First-principles data

PbFeO(BO₃) (Pnma, no. 62) / DFT (PBE) / bulk modulus: 46 GPa